{"compound": "RaZn₇Sc₁₆O₃₂", "space_group": "P-43m", "method": "PBEsol, harmonic", "softest optical mode frequency at q = 0 in GGA-PBEsol (negative if unstable) [cm-1]": 70, "highest Γ-point phonon frequency without LO-TO splitting (PBEsol) [cm-1]": 639, "PBEsol frequency of the softest cell-doubling mode (negative values denote imaginary modes) [cm-1]": 57, "most negative phonon frequency (PBEsol, 0 if no imaginary modes) [cm-1]": 0, "ω_max (PBEsol phonons) [cm-1]": 661, "centroid of the PBEsol phonon density of states [cm-1]": 341}